Computed values

Fe2GePY (I4mm)
functional: SevenNet-0 (machine-learned potential)
remark: without LO-TO splitting
ω_max(Γ): 353 cm⁻¹

YNi4As2 (P42/mnm), neutral As vacancy, 28-atom cell, from the pure elements
functional: SevenNet-l3i5 (machine-learned potential)
ΔE_f: 2.25 eV